Relaxed structures from a DFT study of Mn on Ge's site at the Lomer edge dislocation in Ge (Fd-3m)

They can include metastable forms and reference structures, such as a clean host or a free molecule. Learned potentials proposed many of the starting structures, and made any amorphous part.

The defect in the dipole's cell (Ge559Mn, charge -1, net moment 4.3 μB), relaxed in r2SCAN:
560
Lattice="19.962 -20.1924 -2.0262 19.9653 20.1924 1.9898 0 0 16.0607" pbc="T T T"
Ge 30.609 -4.773 -0.138
Ge 27.772 -0.548 -0.056
Ge 33.453 -0.547 -0.061
Ge 20.052 -18.035 -0.019
Ge 22.154 -16.591 -0.021
Ge 18.18 -16.54 -0.014
Ge 20.497 -12.268 -0.02
Ge 24.504 -12.27 -0.024
Ge 16.592 -12.213 -0.016
Ge 12.659 -12.09 -0.013
Ge 10.645 -10.768 -0.009
Ge 14.666 -10.768 -0.014
Ge 18.564 -10.793 -0.017
Ge 22.503 -10.816 -0.023
Ge 26.568 -10.844 -0.026
Ge 8.644 -6.777 -0.007
Ge 12.639 -6.777 -0.012
Ge 16.518 -6.611 -0.015
Ge 20.397 -6.488 -0.021
Ge 24.44 -6.439 -0.027
Ge 28.585 -6.301 -0.014
Ge 32.636 -6.302 -0.016
Ge 10.642 -5.481 -0.009
Ge 6.779 -5.27 -0.007
Ge 14.507 -5.27 -0.012
Ge 18.356 -5.057 -0.019
Ge 22.338 -5.029 -0.025
Ge 26.412 -4.945 -0.043
Ge 34.807 -4.946 -0.05
Ge 9.396 -1.315 -0.009
Ge 11.888 -1.316 -0.008
Ge 5.638 -0.823 -0.003
Ge 15.645 -0.822 -0.015
Ge 1.611 -0.744 -0.001
Ge 19.677 -0.744 -0.018
Ge 23.719 -0.686 -0.025
Ge 37.502 -0.685 -0.038
Ge 30.613 -3.281 1.925
Ge 32.973 -1.961 1.95
Ge 19.68 -19.444 1.988
Ge 22.338 -15.158 1.987
Ge 18.365 -15.127 1.993
Ge 20.4 -13.694 1.989
Ge 24.425 -13.737 1.984
Ge 16.521 -13.584 1.992
Ge 10.642 -9.431 1.998
Ge 14.663 -9.428 1.993
Ge 18.564 -9.398 1.99
Ge 22.507 -9.363 1.984
Ge 26.572 -9.347 1.987
Ge 30.609 -9.329 1.979
Ge 8.629 -8.109 2.001
Ge 12.658 -8.108 1.996
Ge 16.591 -7.982 1.993
Ge 20.492 -7.917 1.987
Ge 24.506 -7.912 1.979
Ge 28.573 -7.829 1.975
Ge 10.642 -4.178 1.998
Ge 6.867 -3.908 2.001
Ge 14.417 -3.908 1.996
Ge 18.169 -3.639 1.987
Ge 22.158 -3.594 1.982
Ge 26.28 -3.489 1.97
Ge 34.942 -3.491 1.965
Ge 8.869 -2.604 1.999
Ge 12.415 -2.605 1.999
Ge 5.189 -2.222 2.004
Ge 16.095 -2.22 1.992
Ge 20.05 -2.153 1.989
Ge 24.078 -2.107 1.982
Ge 37.142 -2.108 1.967
Ge 28.249 -1.96 1.956
Ge 8.275 1.971 2.002
Ge 13.011 1.97 1.996
Ge 4.109 2.112 2.006
Ge 17.18 2.112 1.992
Ge 21.202 2.155 1.988
Ge 25.14 2.23 1.991
Ge 36.082 2.231 1.979
Ge 28.841 2.594 1.966
Ge 32.383 2.593 1.968
Ge 10.642 3.242 1.998
Ge 6.304 3.497 2.002
Ge 14.982 3.495 1.996
Ge 19.099 3.599 1.993
Ge 23.077 3.65 1.995
Ge 26.838 3.9 1.982
Ge 34.386 3.9 1.976
Ge 30.613 4.171 1.977
Ge 8.622 7.833 2
Ge 12.669 7.832 1.997
Ge 16.749 7.92 1.995
Ge 20.758 7.921 1.991
Ge 24.661 7.978 1.985
Ge 28.594 8.102 1.982
Ge 10.645 9.344 1.995
Ge 14.684 9.347 1.995
Ge 18.749 9.373 1.993
Ge 22.69 9.397 1.987
Ge 26.589 9.422 1.986
Ge 24.732 13.58 1.986
Ge 20.856 13.701 1.991
Ge 16.817 13.75 1.992
Ge 22.896 15.133 1.988
Ge 18.917 15.16 1.988
Ge 20.047 -18.038 3.996
Ge 22.15 -16.593 3.993
Ge 18.171 -16.548 3.996
Ge 20.498 -12.266 3.995
Ge 24.502 -12.273 3.994
Ge 16.591 -12.212 4
Ge 12.658 -12.09 4.003
Ge 10.645 -10.768 4.006
Ge 14.665 -10.768 4.001
Ge 18.564 -10.793 3.998
Ge 22.504 -10.815 3.992
Ge 26.566 -10.849 3.992
Ge 8.643 -6.777 4.008
Ge 12.64 -6.776 4.003
Ge 16.52 -6.61 4
Ge 20.399 -6.488 3.993
Ge 24.436 -6.446 3.988
Ge 28.565 -6.305 3.982
Ge 32.655 -6.307 3.979
Ge 10.642 -5.481 4.006
Ge 6.778 -5.27 4.009
Ge 14.508 -5.27 4.003
Ge 18.358 -5.057 3.996
Ge 22.341 -5.029 3.991
Ge 26.407 -4.948 3.983
Ge 34.811 -4.95 3.977
Ge 30.61 -4.759 3.973
Ge 9.395 -1.315 4.006
Ge 11.889 -1.316 4.006
Ge 5.634 -0.824 4.012
Ge 15.649 -0.823 3.999
Ge 1.603 -0.747 4.013
Ge 19.685 -0.746 3.996
Ge 23.73 -0.692 3.99
Ge 37.49 -0.693 3.977
Ge 27.836 -0.56 3.976
Ge 33.388 -0.561 3.97
Ge 7.863 0.553 4.009
Ge 13.421 0.553 4.003
Ge 3.759 0.693 4.013
Ge 17.527 0.693 3.999
Ge 21.574 0.747 3.996
Ge 25.609 0.827 3.992
Ge 35.616 0.827 3.979
Ge 29.365 1.313 3.982
Ge 31.859 1.312 3.983
Ge 10.644 4.778 4.006
Ge 6.438 4.959 4.01
Ge 14.852 4.958 4.004
Ge 18.915 5.033 4
Ge 22.89 5.062 4
Ge 26.747 5.263 3.987
Ge 34.475 5.264 3.982
Ge 30.612 5.472 3.985
Ge 8.593 6.312 4.006
Ge 12.695 6.311 4.004
Ge 16.826 6.452 4.003
Ge 20.854 6.496 4.001
Ge 24.735 6.607 3.993
Ge 28.615 6.771 3.99
Ge 32.61 6.771 3.985
Ge 14.684 10.843 4.009
Ge 18.747 10.826 4
Ge 22.689 10.792 3.995
Ge 26.588 10.763 3.993
Ge 24.662 12.209 3.993
Ge 16.748 12.277 3.998
Ge 20.761 12.272 3.997
Ge 12.682 12.362 3.998
Ge 19.097 16.596 3.996
Ge 23.081 16.551 3.996
Ge 21.204 18.038 3.995
Ge 19.68 -19.444 6.004
Ge 22.335 -15.161 6.001
Ge 18.364 -15.128 6.001
Ge 20.399 -13.695 6
Ge 24.421 -13.742 5.998
Ge 16.52 -13.584 6.007
Ge 10.642 -9.431 6.013
Ge 14.664 -9.427 6.008
Ge 18.565 -9.398 6.005
Ge 22.507 -9.364 6
Ge 26.575 -9.34 5.997
Ge 30.609 -9.329 5.995
Ge 8.628 -8.109 6.016
Ge 12.658 -8.108 6.011
Ge 16.591 -7.982 6.008
Ge 20.494 -7.916 6.002
Ge 24.506 -7.912 5.998
Ge 28.584 -7.816 5.996
Ge 10.642 -4.178 6.014
Ge 6.866 -3.908 6.016
Ge 14.418 -3.908 6.011
Ge 18.171 -3.639 6.003
Ge 22.16 -3.596 6
Ge 26.279 -3.492 5.997
Ge 34.942 -3.494 5.991
Ge 30.612 -3.246 5.993
Ge 8.869 -2.604 6.014
Ge 12.415 -2.605 6.014
Ge 5.188 -2.222 6.019
Ge 16.096 -2.22 6.008
Ge 20.052 -2.153 6.005
Ge 24.079 -2.107 6.001
Ge 37.141 -2.108 5.987
Ge 28.248 -1.961 5.997
Ge 32.974 -1.963 5.991
Ge 8.274 1.97 6.017
Ge 13.012 1.969 6.01
Ge 4.106 2.111 6.02
Ge 17.182 2.111 6.006
Ge 21.206 2.153 6.003
Ge 25.157 2.218 6
Ge 36.065 2.22 5.989
Ge 28.84 2.598 5.993
Ge 32.384 2.597 5.995
Ge 10.642 3.24 6.013
Ge 6.302 3.495 6.016
Ge 14.984 3.494 6.011
Ge 19.102 3.597 6.007
Ge 23.086 3.641 6.005
Ge 26.839 3.904 5.998
Ge 34.385 3.905 5.992
Ge 30.613 4.173 5.995
Ge 8.622 7.83 6.016
Ge 12.669 7.829 6.013
Ge 16.751 7.917 6.012
Ge 20.756 7.924 6.006
Ge 24.662 7.978 6
Ge 28.595 8.101 5.997
Ge 10.645 9.341 6.011
Ge 14.686 9.342 6.013
Ge 18.748 9.373 6.008
Ge 22.69 9.397 6.002
Ge 26.59 9.422 6.001
Ge 24.731 13.581 6.001
Ge 16.821 13.743 6.007
Ge 20.854 13.701 6.005
Ge 22.894 15.133 6.003
Ge 18.913 15.161 6.004
Ge 20.051 -18.036 8.012
Ge 22.153 -16.593 8.009
Ge 18.179 -16.541 8.006
Ge 20.496 -12.269 8.01
Ge 24.501 -12.274 8.003
Ge 16.592 -12.213 8.015
Ge 12.659 -12.09 8.018
Ge 10.645 -10.768 8.021
Ge 14.665 -10.768 8.016
Ge 18.564 -10.794 8.013
Ge 22.503 -10.817 8.007
Ge 26.566 -10.85 8.001
Ge 8.643 -6.777 8.024
Ge 12.64 -6.776 8.018
Ge 16.52 -6.61 8.015
Ge 20.399 -6.488 8.009
Ge 24.436 -6.446 8.007
Ge 28.565 -6.305 8.01
Ge 32.655 -6.306 8.008
Ge 10.642 -5.48 8.022
Ge 6.778 -5.27 8.024
Ge 14.508 -5.27 8.019
Ge 18.358 -5.057 8.012
Ge 22.341 -5.029 8.01
Ge 26.407 -4.948 8.011
Ge 34.811 -4.95 8.005
Ge 30.61 -4.759 8.015
Ge 9.395 -1.315 8.021
Ge 11.888 -1.316 8.022
Ge 5.634 -0.825 8.027
Ge 15.649 -0.823 8.015
Ge 1.603 -0.747 8.029
Ge 19.685 -0.746 8.012
Ge 23.73 -0.692 8.011
Ge 37.49 -0.693 7.997
Ge 27.836 -0.561 8.018
Ge 33.388 -0.561 8.011
Ge 7.863 0.553 8.024
Ge 13.421 0.553 8.018
Ge 3.759 0.693 8.028
Ge 17.527 0.693 8.015
Ge 21.574 0.748 8.012
Ge 25.609 0.826 8.01
Ge 35.615 0.827 7.998
Ge 29.365 1.313 8.005
Ge 31.86 1.312 8.006
Ge 10.644 4.776 8.021
Ge 6.437 4.958 8.024
Ge 14.852 4.956 8.018
Ge 18.917 5.03 8.014
Ge 22.89 5.062 8.008
Ge 26.747 5.263 8.007
Ge 34.474 5.264 8.001
Ge 30.611 5.472 8.004
Ge 8.593 6.309 8.022
Ge 12.694 6.309 8.019
Ge 16.829 6.447 8.017
Ge 20.854 6.495 8.012
Ge 24.736 6.606 8.008
Ge 28.614 6.77 8.006
Ge 32.609 6.771 8
Ge 18.747 10.825 8.016
Ge 22.688 10.792 8.01
Ge 26.587 10.763 8.008
Ge 14.68 10.85 8.019
Ge 24.662 12.209 8.008
Ge 16.748 12.278 8.017
Ge 20.759 12.273 8.012
Ge 12.671 12.376 8.02
Ge 19.094 16.594 8.014
Ge 23.079 16.55 8.012
Ge 21.201 18.037 8.011
Ge 19.688 -19.444 10.019
Ge 22.338 -15.158 10.017
Ge 18.364 -15.129 10.019
Ge 20.398 -13.696 10.017
Ge 24.425 -13.738 10.013
Ge 16.521 -13.584 10.023
Ge 10.642 -9.431 10.028
Ge 14.663 -9.428 10.023
Ge 18.565 -9.398 10.02
Ge 22.507 -9.364 10.015
Ge 26.571 -9.348 10.006
Ge 30.608 -9.328 10.01
Ge 8.628 -8.109 10.031
Ge 12.658 -8.108 10.026
Ge 16.591 -7.982 10.023
Ge 20.492 -7.917 10.018
Ge 24.506 -7.913 10.017
Ge 28.572 -7.83 10.017
Ge 10.642 -4.178 10.029
Ge 6.867 -3.908 10.031
Ge 14.418 -3.908 10.026
Ge 18.17 -3.639 10.019
Ge 22.158 -3.594 10.017
Ge 26.279 -3.489 10.023
Ge 34.943 -3.491 10.018
Ge 8.869 -2.604 10.029
Ge 12.415 -2.605 10.03
Ge 5.189 -2.222 10.035
Ge 16.095 -2.22 10.023
Ge 20.05 -2.153 10.021
Ge 24.077 -2.107 10.021
Ge 37.143 -2.108 10.007
Ge 28.249 -1.96 10.04
Ge 32.975 -1.96 10.033
Ge 8.275 1.97 10.032
Ge 13.011 1.97 10.025
Ge 4.108 2.112 10.035
Ge 17.18 2.111 10.021
Ge 21.202 2.155 10.019
Ge 25.14 2.23 10.01
Ge 36.082 2.232 9.998
Ge 28.841 2.593 10.02
Ge 32.383 2.593 10.022
Ge 10.642 3.24 10.029
Ge 6.303 3.495 10.031
Ge 14.982 3.494 10.026
Ge 19.099 3.598 10.023
Ge 23.077 3.649 10.015
Ge 26.838 3.9 10.014
Ge 34.386 3.901 10.008
Ge 30.612 4.171 10.013
Ge 8.622 7.83 10.028
Ge 12.669 7.829 10.026
Ge 16.751 7.916 10.021
Ge 20.758 7.921 10.02
Ge 24.662 7.977 10.015
Ge 28.594 8.101 10.012
Ge 10.645 9.341 10.03
Ge 14.686 9.341 10.023
Ge 18.749 9.372 10.023
Ge 22.69 9.397 10.017
Ge 26.589 9.422 10.015
Ge 24.731 13.581 10.016
Ge 16.821 13.743 10.026
Ge 20.854 13.701 10.021
Ge 22.894 15.133 10.019
Ge 18.913 15.161 10.023
Ge 30.614 -3.281 10.063
Ge 20.052 -18.035 12.027
Ge 22.154 -16.591 12.024
Ge 18.176 -16.545 12.027
Ge 20.497 -12.269 12.026
Ge 24.504 -12.271 12.021
Ge 16.592 -12.213 12.03
Ge 12.659 -12.09 12.033
Ge 10.645 -10.769 12.036
Ge 14.665 -10.768 12.031
Ge 18.564 -10.793 12.028
Ge 22.503 -10.817 12.023
Ge 26.568 -10.844 12.02
Ge 8.643 -6.777 12.038
Ge 12.639 -6.776 12.033
Ge 16.519 -6.611 12.03
Ge 20.397 -6.488 12.023
Ge 24.44 -6.439 12.022
Ge 28.584 -6.302 12.005
Ge 32.635 -6.302 12.002
Ge 10.641 -5.481 12.037
Ge 6.779 -5.27 12.039
Ge 14.507 -5.27 12.034
Ge 18.356 -5.057 12.028
Ge 22.339 -5.03 12.026
Ge 26.413 -4.945 12.038
Ge 34.806 -4.946 12.032
Ge 9.396 -1.315 12.037
Ge 11.888 -1.316 12.037
Ge 5.638 -0.824 12.042
Ge 15.645 -0.823 12.03
Ge 1.61 -0.745 12.043
Ge 19.677 -0.744 12.026
Ge 23.718 -0.685 12.026
Ge 37.502 -0.686 12.012
Ge 27.771 -0.547 12.05
Ge 33.454 -0.547 12.044
Ge 7.865 0.554 12.04
Ge 13.419 0.554 12.033
Ge 3.764 0.693 12.043
Ge 17.523 0.694 12.03
Ge 21.566 0.748 12.027
Ge 25.588 0.844 12.011
Ge 35.637 0.845 11.998
Ge 29.359 1.287 12.021
Ge 31.867 1.287 12.023
Ge 10.644 4.778 12.036
Ge 6.438 4.959 12.039
Ge 14.851 4.958 12.033
Ge 18.914 5.033 12.029
Ge 22.89 5.06 12.026
Ge 26.745 5.261 12.021
Ge 34.476 5.263 12.016
Ge 30.611 5.475 12.018
Ge 8.593 6.312 12.038
Ge 12.694 6.311 12.035
Ge 16.825 6.452 12.032
Ge 20.855 6.494 12.029
Ge 24.735 6.606 12.023
Ge 28.613 6.77 12.021
Ge 32.611 6.771 12.015
Ge 14.684 10.843 12.028
Ge 18.748 10.825 12.031
Ge 22.689 10.792 12.025
Ge 26.587 10.763 12.022
Ge 24.662 12.209 12.023
Ge 16.748 12.277 12.036
Ge 20.76 12.272 12.028
Ge 12.682 12.362 12.04
Ge 19.097 16.596 12.032
Ge 23.081 16.551 12.027
Ge 21.203 18.038 12.027
Ge 30.609 -4.774 12.125
Ge 19.688 -19.444 14.035
Ge 22.338 -15.157 14.032
Ge 18.364 -15.129 14.035
Ge 20.399 -13.696 14.033
Ge 24.425 -13.737 14.029
Ge 16.521 -13.584 14.037
Ge 10.642 -9.431 14.043
Ge 14.663 -9.427 14.038
Ge 18.565 -9.398 14.036
Ge 22.508 -9.363 14.03
Ge 26.578 -9.338 14.027
Ge 30.609 -9.32 14.025
Ge 8.628 -8.109 14.046
Ge 12.658 -8.108 14.042
Ge 16.591 -7.982 14.038
Ge 20.493 -7.916 14.032
Ge 24.507 -7.912 14.028
Ge 28.579 -7.812 14.026
Ge 10.642 -4.178 14.044
Ge 6.869 -3.908 14.046
Ge 14.415 -3.908 14.041
Ge 18.16 -3.639 14.033
Ge 22.135 -3.591 14.03
Ge 26.247 -3.445 14.027
Ge 34.974 -3.446 14.022
Mn 30.614 -3.06 14.024
Ge 8.87 -2.604 14.044
Ge 12.413 -2.605 14.045
Ge 5.195 -2.222 14.05
Ge 16.09 -2.22 14.038
Ge 20.036 -2.153 14.035
Ge 24.048 -2.113 14.031
Ge 37.172 -2.114 14.017
Ge 28.218 -1.958 14.028
Ge 33.006 -1.956 14.022
Ge 8.275 1.971 14.047
Ge 13.011 1.971 14.041
Ge 17.179 2.112 14.037
Ge 21.202 2.156 14.033
Ge 25.145 2.224 14.031
Ge 36.078 2.226 14.019
Ge 28.845 2.593 14.023
Ge 32.38 2.593 14.026
Ge 10.642 3.241 14.044
Ge 6.304 3.496 14.047
Ge 14.982 3.495 14.041
Ge 19.098 3.599 14.038
Ge 23.081 3.645 14.035
Ge 26.84 3.897 14.028
Ge 34.384 3.898 14.022
Ge 30.613 4.172 14.025
Ge 8.622 7.833 14.045
Ge 12.669 7.832 14.042
Ge 16.749 7.92 14.04
Ge 20.757 7.921 14.036
Ge 24.661 7.978 14.03
Ge 28.594 8.101 14.027
Ge 10.645 9.344 14.047
Ge 14.684 9.347 14.042
Ge 18.749 9.372 14.039
Ge 22.689 9.397 14.033
Ge 26.589 9.422 14.031
Ge 24.732 13.58 14.031
Ge 20.855 13.701 14.036
Ge 16.816 13.75 14.042
Ge 22.896 15.133 14.035
Ge 18.916 15.16 14.039
Ge 4.109 2.113 14.051
Ge 13.419 0.554 16.048
Ge 17.523 0.694 16.045
Ge 21.567 0.748 16.042
Ge 35.637 0.845 16.039
Ge 29.359 1.287 16.027
Ge 31.866 1.287 16.028
Ge 14.851 4.958 16.048
Ge 18.914 5.033 16.045
Ge 22.89 5.06 16.042
Ge 26.746 5.262 16.034
Ge 34.476 5.263 16.029
Ge 30.611 5.475 16.031
Ge 16.825 6.453 16.048
Ge 20.855 6.494 16.045
Ge 24.735 6.606 16.038
Ge 28.613 6.77 16.036
Ge 32.611 6.771 16.03
Ge 18.747 10.826 16.046
Ge 22.688 10.793 16.04
Ge 26.587 10.763 16.038
Ge 14.677 10.853 16.049
Ge 24.662 12.209 16.039
Ge 16.747 12.278 16.047
Ge 20.76 12.273 16.043
Ge 12.676 12.381 16.05
Ge 19.12 16.599 16.045
Ge 23.09 16.551 16.042
Ge 21.218 18.038 16.041
Ge 7.865 0.554 16.055
Ge 3.764 0.694 16.059
Ge 25.589 0.844 16.052
Ge 10.644 4.779 16.051
Ge 6.438 4.96 16.055
Ge 8.593 6.313 16.053
Ge 12.695 6.312 16.05
